First-principles data

Crystal	Symmetry	Case	Method	Result
InAl2As3	No. 156	-2% biaxial strain in the (0001) plane	DFT (r2SCAN)	ΔE vs. the undeformed cell 9.760 meV atom⁻¹; half-trace of the in-plane stress tensor (compression negative) -3.250 GPa
KLaCd2O4	P4/mmm	+0.5% uniaxial strain along [100]	SevenNet-0 (machine-learned potential)	ΔE vs. the undeformed cell 0.121 meV atom⁻¹; σ_uniaxial (tensile > 0) 0.460 GPa